a-Si₀.₅₄Y₀.₄B₀.₀₆OxNy (N/(N+O) = 0.35); r2SCAN+rVV10 (remark: a learned potential made the glass); longitudinal wave velocity 6.42 km/s; transverse speed of sound 3.47 km/s